Simulation summary

[DFT (PBEsol)] Sc₄MgMn (F-43m, #216): G-modulus = 19 GPa, elastic modulus (E) = 51 GPa
[DFT (r2SCAN)] Ti₅Cr₂C₇ (P-1, #2): G-modulus = 177 GPa, elastic modulus (E) = 431 GPa
[DFT (r2SCAN)] NiCu7 (Fm-3m): G-modulus = 63 GPa, elastic modulus (E) = 168 GPa
[DFT (r2SCAN)] Lu3InC (Cmcm): G-modulus = 57.3 GPa, elastic modulus (E) = 139 GPa
[DFT (r2SCAN)] NaCa6Mn7Te14 (R-3): G-modulus = 22 GPa, elastic modulus (E) = 57 GPa
[r2SCAN+rVV10] Mg₂Be(CN₂)₃ (Pc, #7): G-modulus = 33 GPa, elastic modulus (E) = 89 GPa
[DFT (r2SCAN)] Fe₅B₂Sb (I4/mcm, #140): G-modulus = 81 GPa, elastic modulus (E) = 203 GPa
[DFT (r2SCAN)] Rb₂CoO₃ (Cmce, #64): G-modulus = 18 GPa, elastic modulus (E) = 46 GPa